First-principles data

According to GGA-PBE, FeHfTa₂O₈ in No. 3 has a largest atomic moment of 3.33 μB, a magnetisation of 0.00 T and a lead of parallel spins over the best other order of -3 meV per magnetic atom.